crystal & system & theory & remark & avg. ICOHP (Cu–Cu back bonds, intact), before modification, surface Cu binding 1 added F [eV] & final-state average ICOHP of the unbroken back bonds to Cu of surface Cu atoms having 1 added F neighbours [eV] \\
\hline
initially bare Cu(110), after adsorbing 8.4 F per nm² & 0.72 nm² cell & r2SCAN+rVV10 & from a provisional projection & -0.89 & -0.83 \\